MgFeIr (space group Imma), spins up-up-down-down / DFT (PBEsol) / electronic density of states near the Fermi level (within about 0.4 eV) 0.913 states/eV per atom / largest atomic spin magnetic moment 2.144 μB / energy difference E − E(ferromagnetic start) 26.95 meV per Fe atom
monoclinic ReWS2Se2 (space group Pm) / rev-vdW-DF2 / electronic density of states near the Fermi level (within about 0.4 eV) 0.171 states/eV per atom
tetragonal Mo5Ni4 (space group I4/mmm), under uniaxial strain of +2% in the [110] direction / DFT (r2SCAN) / cell length a 8.257 angstrom / unit-cell parameter c 3.530 angstrom / mass density 9.864 g/cm³ / nearest-neighbor distance averaged over all atoms 2.566 angstrom / smallest first-neighbour distance of nickel 2.557 angstrom / largest Ni–ligand distance in the first coordination shell 2.797 angstrom
monoclinic SO3 (space group P2_1/c) / r2SCAN+D3(BJ) / smallest first-neighbour distance of oxygen 1.401 angstrom / largest O–ligand distance in the first coordination shell 1.629 angstrom
hexagonal FePb (space group P6/mmm) / DFT (PBEsol) / electronic density of states near the Fermi level (within about 0.2 eV) 0.777 states/eV per atom / near-EF spin polarization -26.20 % / largest atomic spin magnetic moment 2.281 μB
tetragonal ScPt5Sb (space group P4/mmm), under uniaxial strain of +2.4% in the [100] direction / hybrid DFT (HSE06) / average volume per atom 17.3 Å³ per atom
tetragonal SrIr2Si2 (space group I4/mmm) / r2SCAN+rVV10 (remark: doubtful: it includes the strain energy of another functional's geometry) / ΔHf -0.96 eV per atom
hexagonal Al2LiAgO4 (space group P-6m2) / SevenNet-l3i5 (machine-learned potential) (remark: without LO-TO splitting) / highest optical phonon frequency at Γ 907 cm^-1
hexagonal Mn3Ge (space group P6_3/mmc) / AM05 / net spin moment 1.09 μB/atom; vs lab value: Mn3Ge (D0_22, I4/mmm): saturation moment per atom 0.23 μB (298 K, composition Mn3.4Ge)
tetragonal NaAu3ZrTe4 (space group P-42m) / WC (remark: doubtful: it includes the strain energy of another functional's geometry) / total energy with respect to the P-43m-ordered phase 116.3 meV atom⁻¹
orthorhombic HfTi2GeO8 (space group Cmmm) / DFT (PBEsol) / arithmetic mean of the Voigt and Reuss shear moduli 112.9 GPa / VRH Young's modulus 290.1 GPa / Hill-averaged Poisson ratio 0.285 / isotropic aggregate VP 7.787 km s⁻¹ / isotropic aggregate VS 4.272 km s⁻¹
monoclinic C13H10N4Te5 (space group C2), biaxial ε∥ = -1.5%, (010) plane / HSE06+D3 / average volume per atom 15.0 Å³ per atom
rhombohedral CaSnO3 (space group R-3), +2.25% [0001]/[1-100] shear strain / DFT (r2SCAN) / strain energy 1.282 meV atom⁻¹ / shear stress τ 1.349 GPa
tetragonal ordered TiAuAl0.5Ga0.5 (space group P-4m2) / DFT (r2SCAN) / harmonic average of the effective mass of holes over crystal directions 1.402 mₑ / arithmetic mean of the Voigt and Reuss shear moduli 56.67 GPa / VRH Young's modulus 148.6 GPa / elastic constant C11 218.9 GPa / elastic constant C12 68.50 GPa
cubic Mo2AuSe4 (space group Fd-3m) / r2SCAN+SOC (remark: not the ground state) / net spin moment 0.71 μB/atom
tetragonal ordered In0.8Ga0.2N (space group I-4) / DFT (PBEsol) / lowest optical-branch frequency at the BZ center (negative for an imaginary mode) 121.0 cm^-1
Sc4AlSiNO8 (space group P21/c) / DFT (PBEsol) / ΔHf -3.14 eV per atom
triclinic MnPd4 (space group P-1), under uniaxial strain of -0.5% in the [010] direction / DFT (PBEsol) / net spin moment 0.00 μB/atom
rhombohedral BaScAl2O6 (space group R-3) / DFT (r2SCAN) / average volume per atom 14.2 Å³ per atom
TaMoV2GeSi (space group Pm), on the lattice of ZrTaV2GeSi / DFT (PBEsol) / electronic density of states near the Fermi level (within about 0.4 eV) 0.716 states/eV per atom
rhombohedral ordered In0.5Ga0.5Se0.25Te0.75 (space group R3m), biaxial ε∥ = -3.6%, (0001) plane / DFT (r2SCAN) (remark: doubtful) / electronic density of states near the Fermi level (within about 0.2 eV) 0.331 states/eV per atom / strain energy 17.92 meV atom⁻¹
monoclinic Ba2Sc2O5 (space group C2/m) / MACE-MPA-0 (machine-learned potential) / lowest optical-branch frequency at the BZ center (negative for an imaginary mode) 78.62 cm^-1
A15 V3Pt (space group Pm-3n), biaxial ε∥ = +2%, (001) plane / MS-PBEl / calculated E_gap 0.00 eV; vs lab value: unstrained V3Pt (A15, Pm-3n): band gap 0 eV (a metal, no gap)
tetragonal Dy2Pt5Si2 (space group P4/mmm) / DFT (PBEsol) / mass density 14.88 g/cm³ / nearest-neighbor distance averaged over all atoms 2.578 angstrom / cell length a 4.113 angstrom / unit-cell parameter c 8.951 angstrom / average distance from the Dy site to its first coordination shell 3.049 angstrom